Computed values

[r2SCAN+D3(BJ)] TiOCl (Pmmn), -3% biaxial strain in the (001) plane: longest Ti bond length in the first coordination shell = 2.091 Å, lattice strain perpendicular to the (001) planes = 3.840 %
[DFT-PBEsol] ordered Zr0.5Ti0.5O2 (Cmmm, No. 65), -0.8% biaxial strain in the (100) plane: longest Ti bond length in the first coordination shell = 1.977 Å, lattice strain perpendicular to the (100) planes = 0.384 %
[DFT-r2SCAN] ordered Hf0.5Zr0.25Ti0.25O2 (Cm, No. 8), -2% biaxial strain in the (010) plane: longest Ti bond length in the first coordination shell = 2.035 Å, lattice strain perpendicular to the (010) planes = 1.444 %